Simulation summary

Q: What does a study of an altermagnet's splitting in HSE06 (with r2SCAN's k-mesh correction) give for Cu2CrO5 (space group #88) (remark: from a coarse k-mesh)?
A: The average altermagnetic spin splitting (HSE06) is 0.088 eV.

Q: What does DFT-HSE06 give for CuFeO(AsO4) (space group #15)?
A: The average altermagnetic spin splitting (HSE06) is 0.085 eV.

Q: What does DFT-HSE06 give for TiRuO4 (space group #88)?
A: The average altermagnetic spin splitting (HSE06) is 0.117 eV.

Task: estimate the a test of r2SCAN+U's magnetic order (no splitting calculated) result for copper metavanadate (space group #5) (remark: not an altermagnet).
Answer: average altermagnetic spin splitting (HSE06) 0.000 eV

Q: What does DFT-HSE06 give for BeV4O9 (space group #85)?
A: The average altermagnetic spin splitting (HSE06) is 0.049 eV.

Task: estimate the a test of r2SCAN+rVV10's magnetic order (no splitting calculated) result for FeV3S4Cl4 (space group #9) (remark: not an altermagnet, but too close in energy to one to be ranked).
Answer: average altermagnetic spin splitting (HSE06) 0.000 eV

Q: What does a study of an altermagnet's splitting in HSE06 (with r2SCAN+U's k-mesh correction) give for Li2V3O5 (space group #76) (remark: from a coarse k-mesh)?
A: The average altermagnetic spin splitting (HSE06) is 0.032 eV.

Task: estimate the a study of an altermagnet's splitting in HSE06 (with r2SCAN+U's k-mesh correction) result for CoIBr (space group #9) (remark: from a coarse k-mesh).
Answer: average altermagnetic spin splitting (HSE06) 0.066 eV

Q: What does DFT-HSE06 give for AgCoF5 (space group #15)?
A: The average altermagnetic spin splitting (HSE06) is 0.022 eV.

Task: estimate the DFT-HSE06 result for AcCoO3 (space group #15).
Answer: average altermagnetic spin splitting (HSE06) 0.095 eV

Task: estimate the DFT-HSE06 result for chromium(II,III) oxide (space group #141).
Answer: average altermagnetic spin splitting (HSE06) 0.030 eV

Task: estimate the a test of r2SCAN+U's magnetic order (no splitting calculated) result for manganese(II) oxide (space group #61).
Answer: average altermagnetic spin splitting (HSE06) 0.000 eV

Task: estimate the a test of r2SCAN+U's magnetic order (no splitting calculated) result for CaCuGe2O6 (space group #15) (remark: not an altermagnet).
Answer: average altermagnetic spin splitting (HSE06) 0.000 eV

Q: What does a test of r2SCAN+U's magnetic order (no splitting calculated) give for MnVO4 (space group #4)?
A: The average altermagnetic spin splitting (HSE06) is 0.000 eV.

Task: estimate the DFT-HSE06 result for TiVO3 (space group R3c).
Answer: average altermagnetic spin splitting (HSE06) 0.026 eV

Q: What does DFT-HSE06 give for Ni5SnF12 (space group #109)?
A: The average altermagnetic spin splitting (HSE06) is 0.043 eV.